| compound | case | method | remark | result |
|---|---|---|---|---|
| hydroxylated rutile SnO2(110), with 4.7 terminal OH and 4.7 bridging OH per nm² | ordered monolayer of the silanetriol C12H28O3Si (O-H* + R-Si(OH)3 → O-Si(OH)2R* + H2O, R = dodecyl) | r2SCAN+rVV10 on rev-vdW-DF2 geometries | not checked against measurements; sensitive to the slab's thickness; the silanes aren't cross-linked; a small difference, which magnifies errors; at one density or more, includes a rearrangement of the surface | grafting energy per additional molecule between grafting densities of 3.11 and 4.66 nm⁻² (negative = favourable) -0.8 eV |
| bare θ-TaN(0001), ending in Ta | ordered monolayer of the phosphonic acid C6H7O3P (R-PO(OH)2 → RPO3H* + ½ H2, R = phenyl) | rev-vdW-DF2 | not checked against measurements; the uncoated surface has a lower, rebuilt form; a small difference, which magnifies errors; at one density or more, a packing with broken molecules is lower, so the layer may not last; at one density or more, not every molecule is bonded to the surface; at one density or more, a ring has leant over, and binds through its carbons; at one density or more, a proton has passed between the heads, so the equation gives their average form | grafting energy per additional molecule between grafting densities of 3.84 and 4.48 nm⁻² (negative = favourable) -2.4 eV |
| bare Ni(111) | ordered monolayer of the phosphonic acid C11H25O4P (R-PO(OH)2 → RPO3H* + ½ H2, R = 11-hydroxyundecyl) | rev-vdW-DF2 | not checked against measurements; a small difference, which magnifies errors | grafting energy per additional molecule between grafting densities of 3.21 and 3.85 nm⁻² (negative = favourable) -1.9 eV; grafting energy per additional molecule between grafting densities of 3.85 and 4.81 nm⁻² (negative = favourable) -2.9 eV |
| clean AlN(10$\bar{1}$0) | ordered monolayer of the carboxylic acid C12H22O2 (R-COOH → RCOO* + H*, R = undec-10-enyl, H* on a surface anion) | rev-vdW-DF2 | not checked against measurements; a small difference, which magnifies errors | grafting energy per additional molecule between grafting densities of 2.59 and 3.24 nm⁻² (negative = favourable) -5.5 eV; grafting energy per additional molecule between grafting densities of 3.24 and 4.32 nm⁻² (negative = favourable) -3.0 eV |
| pristine Cu(100) | ordered monolayer of the phosphonic acid C11H26NO3P (R-PO(OH)2 → RPO3H* + ½ H2, R = 11-aminoundecyl) | optB88-vdW on rev-vdW-DF2 geometries | not checked against measurements; a small difference, which magnifies errors | grafting energy per additional molecule between grafting densities of 3.94 and 4.51 nm⁻² (negative = favourable) -4.2 eV |
| bare Co(0001) | ordered monolayer of the phosphonic acid C18H39O3P (R-PO(OH)2 → RPO3* + H2, R = octadecyl) | r2SCAN+rVV10 on rev-vdW-DF2 geometries | not checked against measurements; a small difference, which magnifies errors | grafting energy per additional molecule between grafting densities of 3.17 and 3.81 nm⁻² (negative = favourable) 0.6 eV; grafting energy per additional molecule between grafting densities of 3.81 and 4.76 nm⁻² (negative = favourable) -7.5 eV |
| clean alpha-Al$_2$O$_3$ (1$\bar{1}$02) | ordered monolayer of the thiol C18H38S (R-SH → RS* + H*, R = octadecyl, H* on a surface anion) | r2SCAN+rVV10 on rev-vdW-DF2 geometries | not checked against measurements; a small difference, which magnifies errors | grafting energy per additional molecule between grafting densities of 2.74 and 4.11 nm⁻² (negative = favourable) -3.6 eV |
| pristine W(110) | ordered monolayer of the carboxylic acid C7H6O2 (R-COOH → RCOO* + ½ H2, R = phenyl) | r2SCAN+rVV10 on rev-vdW-DF2 geometries | not checked against measurements; a small difference, which magnifies errors; at one density or more, a carboxylate has bent over, and binds through its carbon too; at one density or more, a ring has leant over, and binds through its carbons | grafting energy per additional molecule between grafting densities of 3.54 and 4.04 nm⁻² (negative = favourable) -3.1 eV; grafting energy per additional molecule between grafting densities of 4.04 and 4.72 nm⁻² (negative = favourable) -2.3 eV |
| pristine Rh(111) | ordered monolayer of the phosphonic acid C4H11O3P (R-PO(OH)2 → RPO3* + H2, R = butyl) | optB88-vdW on rev-vdW-DF2 geometries | not checked against measurements; a small difference, which magnifies errors | grafting energy per additional molecule between grafting densities of 3.22 and 4.02 nm⁻² (negative = favourable) -1.1 eV; grafting energy per additional molecule between grafting densities of 4.02 and 4.60 nm⁻² (negative = favourable) -1.2 eV |
| clean GaN(10$\bar{1}$0) | ordered monolayer of the phosphonic acid C11H25O3P (R-PO(OH)2 → RPO3H* + H*, R = undecyl, H* on a surface anion) | rev-vdW-DF2 | not checked against measurements; a small difference, which magnifies errors; at one density or more, protons moved, so the layer isn't quite the equation's product | grafting energy per additional molecule between grafting densities of 2.43 and 3.04 nm⁻² (negative = favourable) -6.3 eV; grafting energy per additional molecule between grafting densities of 3.04 and 4.06 nm⁻² (negative = favourable) -2.6 eV |
| bare WC(0001), ending in W | ordered monolayer of the carboxylic acid C5H10O2 (R-COOH → RCOO* + ½ H2, R = butyl) | BEEF-vdW on rev-vdW-DF2 geometries | not checked against measurements; a small difference, which magnifies errors; at one density or more, a carboxylate has bent over, and binds through its carbon too | grafting energy per additional molecule between grafting densities of 3.90 and 4.55 nm⁻² (negative = favourable) -0.9 eV; grafting energy per additional molecule between grafting densities of 4.55 and 5.47 nm⁻² (negative = favourable) -2.5 eV |
| bare tetragonal SrTiO3(001), SrO-ended | ordered monolayer of the carboxylic acid C5H10O2 (R-COOH → RCOO* + H*, R = butyl, H* on a surface anion) | optB88-vdW on rev-vdW-DF2 geometries | not checked against measurements; a small difference, which magnifies errors | grafting energy per additional molecule between grafting densities of 3.30 and 4.95 nm⁻² (negative = favourable) -1.9 eV |
| clean TiC(100) | ordered monolayer of the carboxylic acid C7H6O2 (R-COOH → RCOO* + ½ H2, R = phenyl) | optB88-vdW on rev-vdW-DF2 geometries | not checked against measurements; a small difference, which magnifies errors | grafting energy per additional molecule between grafting densities of 3.06 and 3.57 nm⁻² (negative = favourable) -1.9 eV; grafting energy per additional molecule between grafting densities of 3.57 and 4.29 nm⁻² (negative = favourable) -2.1 eV |
| clean rutile TiO$_2$(110) | ordered monolayer of the alcohol C4H10O (R-OH → RO* + H*, R = butyl, H* on a surface anion) | BEEF-vdW on rev-vdW-DF2 geometries | not checked against measurements; sensitive to the slab's thickness; a small difference, which magnifies errors; at one density or more, not every molecule is bonded to the surface; at one density or more, protons moved, so the layer isn't quite the equation's product | grafting energy per additional molecule between grafting densities of 3.49 and 5.23 nm⁻² (negative = favourable) -0.5 eV |
| bare TiN(100) | ordered monolayer of the alkyne C8H6 (R-C≡CH → RCC* + ½ H2, R = phenyl) | BEEF-vdW on rev-vdW-DF2 geometries | not checked against measurements; a small difference, which magnifies errors | grafting energy per additional molecule between grafting densities of 3.20 and 3.74 nm⁻² (negative = favourable) -0.5 eV; grafting energy per additional molecule between grafting densities of 3.74 and 4.48 nm⁻² (negative = favourable) -0.8 eV |
| bare Au(111) | ordered monolayer of the carboxylic acid C7H5F9O2 (R-COOH → RCOO* + ½ H2, R = 1H,1H,2H,2H-perfluorohexyl) | BEEF-vdW on rev-vdW-DF2 geometries | not checked against measurements; without the herringbone reconstruction; a small difference, which magnifies errors | grafting energy per additional molecule between grafting densities of 2.29 and 2.75 nm⁻² (negative = favourable) 0.2 eV; grafting energy per additional molecule between grafting densities of 2.75 and 3.43 nm⁻² (negative = favourable) -0.2 eV |